{"compound": "cadmium aluminum molybdenum oxide Cd₄Al₆MoO₁₆", "space_group": "I4̄3m, cubic", "method": "r²SCAN", "remark": "signs depend on the cell's orientation", "electro-optic coefficient r41 [pm/V]": -0.08}
{"compound": "NH₄BAsO₄F", "space_group": "Cc, monoclinic", "method": "r2SCAN and r2SCAN+rVV10", "remark": "signs depend on the cell's orientation", "electro-optic coefficient r23 [pm/V]": -0.97, "electro-optic coefficient r11 [pm/V]": 0.56, "electro-optic coefficient r13 [pm/V]": -0.55, "electro-optic coefficient r51 [pm/V]": -0.46}
{"compound": "La₂MgO₂Se₂", "space_group": "P4̄m2, tetragonal", "method": "r²SCAN", "remark": "signs depend on the cell's orientation", "electro-optic coefficient r51 [pm/V]": -0.11, "electro-optic coefficient r13 [pm/V]": 0.06}
{"compound": "Si₂Te₃S", "space_group": "Cm, monoclinic", "method": "r2SCAN and r2SCAN+rVV10", "remark": "signs depend on the cell's orientation", "electro-optic coefficient r53 [pm/V]": 0.38, "electro-optic coefficient r21 [pm/V]": -0.36, "electro-optic coefficient r62 [pm/V]": -0.20, "electro-optic coefficient r51 [pm/V]": -0.18}
{"compound": "Ag2In2TeS3", "space_group": "C2", "method": "r2SCAN and r2SCAN+rVV10", "remark": "signs depend on the cell's orientation", "electro-optic coefficient r22 [pm/V]": -1.32, "electro-optic coefficient r61 [pm/V]": 0.49}
{"compound": "Sc₃BO₆", "space_group": "Cmc2₁, orthorhombic", "method": "r²SCAN", "remark": "signs depend on the cell's orientation", "electro-optic coefficient r23 [pm/V]": -2.12, "electro-optic coefficient r13 [pm/V]": -1.23, "electro-optic coefficient r42 [pm/V]": -0.86, "electro-optic coefficient r51 [pm/V]": -0.83, "electro-optic coefficient r33 [pm/V]": 0.52}
{"compound": "Hf₃SiO₈", "space_group": "I4̄2m, tetragonal", "method": "r²SCAN", "remark": "signs depend on the cell's orientation", "electro-optic coefficient r41 [pm/V]": -1.82, "electro-optic coefficient r63 [pm/V]": -1.28}
{"compound": "CdIn₄P₄Se", "space_group": "R3m, rhombohedral", "method": "r2SCAN and r2SCAN+rVV10", "remark": "signs depend on the cell's orientation", "electro-optic coefficient r33 [pm/V]": -3.43, "electro-optic coefficient r22 [pm/V]": 2.46, "electro-optic coefficient r51 [pm/V]": 1.96, "electro-optic coefficient r13 [pm/V]": 1.90}
{"compound": "Ba(PF₆)₂", "space_group": "P1, triclinic", "method": "r2SCAN and r2SCAN+rVV10", "remark": "signs depend on the cell's orientation", "electro-optic coefficient r12 [pm/V]": 2.11, "electro-optic coefficient r61 [pm/V]": 2.03, "electro-optic coefficient r22 [pm/V]": -2.00, "electro-optic coefficient r52 [pm/V]": 0.45, "electro-optic coefficient r41 [pm/V]": 0.39, "electro-optic coefficient r63 [pm/V]": 0.15}
{"compound": "SrSi₇N₁₀", "space_group": "Pc, monoclinic", "method": "r²SCAN", "remark": "signs depend on the cell's orientation", "electro-optic coefficient r33 [pm/V]": 1.98, "electro-optic coefficient r13 [pm/V]": 1.55, "electro-optic coefficient r31 [pm/V]": 0.90, "electro-optic coefficient r11 [pm/V]": 0.89, "electro-optic coefficient r23 [pm/V]": 0.61, "electro-optic coefficient r21 [pm/V]": 0.34}
{"compound": "strontium aluminum oxide Sr₂Al₂O₅", "space_group": "Ima2, orthorhombic", "method": "r²SCAN", "remark": "signs depend on the cell's orientation", "electro-optic coefficient r33 [pm/V]": -1.03, "electro-optic coefficient r51 [pm/V]": -0.66, "electro-optic coefficient r13 [pm/V]": 0.32, "electro-optic coefficient r42 [pm/V]": 0.21, "electro-optic coefficient r23 [pm/V]": -0.11}
{"compound": "RbZn2(BO3)Cl2", "space_group": "R32", "method": "r²SCAN", "remark": "signs depend on the cell's orientation", "electro-optic coefficient r11 [pm/V]": 0.52, "electro-optic coefficient r41 [pm/V]": -0.08}
{"compound": "barium molybdenum oxide Ba₂MoO₅", "space_group": "I4mm, tetragonal", "method": "r²SCAN", "remark": "signs depend on the cell's orientation", "electro-optic coefficient r33 [pm/V]": 2.49, "electro-optic coefficient r51 [pm/V]": -2.02, "electro-optic coefficient r13 [pm/V]": -0.14}
{"compound": "LaYCu₂O₂Se₂", "space_group": "P4mm, tetragonal", "method": "r²SCAN", "remark": "signs depend on the cell's orientation", "electro-optic coefficient r33 [pm/V]": -1.00, "electro-optic coefficient r13 [pm/V]": 0.96, "electro-optic coefficient r51 [pm/V]": -0.56}
{"compound": "Sn3GeS4", "space_group": "Pm", "method": "r2SCAN and r2SCAN+rVV10", "remark": "signs depend on the cell's orientation", "electro-optic coefficient r33 [pm/V]": -2.64, "electro-optic coefficient r62 [pm/V]": -1.81, "electro-optic coefficient r13 [pm/V]": -1.08, "electro-optic coefficient r23 [pm/V]": -0.97, "electro-optic coefficient r11 [pm/V]": 0.88, "electro-optic coefficient r51 [pm/V]": -0.69}
{"compound": "yttrium scandium oxide YScO₃", "space_group": "P6₃cm, hexagonal", "method": "r²SCAN", "remark": "signs depend on the cell's orientation", "electro-optic coefficient r33 [pm/V]": -1.67, "electro-optic coefficient r13 [pm/V]": 0.56, "electro-optic coefficient r51 [pm/V]": 0.44}
{"compound": "Ag₂CdGeS₄", "space_group": "Pmn2₁, orthorhombic", "method": "r²SCAN", "remark": "signs depend on the cell's orientation", "electro-optic coefficient r33 [pm/V]": -4.29, "electro-optic coefficient r23 [pm/V]": 2.24, "electro-optic coefficient r42 [pm/V]": 1.66, "electro-optic coefficient r51 [pm/V]": 1.22, "electro-optic coefficient r13 [pm/V]": 0.94}
{"compound": "scandium tin niobium oxide ScSnNbO₆", "space_group": "P4₂nm, tetragonal", "method": "r²SCAN", "remark": "signs depend on the cell's orientation", "electro-optic coefficient r33 [pm/V]": 4.07, "electro-optic coefficient r13 [pm/V]": 0.79, "electro-optic coefficient r51 [pm/V]": 0.61}
{"compound": "magnesium cadmium telluride MgCd₃Te₄", "space_group": "P4̄3m, cubic", "method": "r2SCAN and r2SCAN+rVV10", "remark": "signs depend on the cell's orientation", "electro-optic coefficient r41 [pm/V]": -4.58}
{"compound": "RhPS", "space_group": "P2₁3, cubic", "method": "r²SCAN", "remark": "signs depend on the cell's orientation", "electro-optic coefficient r41 [pm/V]": -0.08}
{"compound": "zinc tungsten nitride Zn₃WN₄", "space_group": "I4̄2m, tetragonal", "method": "r²SCAN", "remark": "signs depend on the cell's orientation", "electro-optic coefficient r41 [pm/V]": 2.83, "electro-optic coefficient r63 [pm/V]": 2.67}
{"compound": "AgAl5Se8", "space_group": "P-42m", "method": "r2SCAN and r2SCAN+rVV10", "remark": "signs depend on the cell's orientation", "electro-optic coefficient r63 [pm/V]": 1.49, "electro-optic coefficient r41 [pm/V]": 1.33}
{"compound": "K₂TiSi₃O₉", "space_group": "R3, rhombohedral", "method": "r²SCAN", "remark": "signs depend on the cell's orientation", "electro-optic coefficient r11 [pm/V]": -2.06, "electro-optic coefficient r33 [pm/V]": 1.08, "electro-optic coefficient r41 [pm/V]": -0.86, "electro-optic coefficient r13 [pm/V]": -0.28, "electro-optic coefficient r51 [pm/V]": -0.14, "electro-optic coefficient r22 [pm/V]": 0.12}
{"compound": "alpha-Ge₃N₄", "method": "r²SCAN", "remark": "signs depend on the cell's orientation", "electro-optic coefficient r11 [pm/V]": -0.31, "electro-optic coefficient r13 [pm/V]": 0.30, "electro-optic coefficient r51 [pm/V]": 0.29, "electro-optic coefficient r33 [pm/V]": 0.01}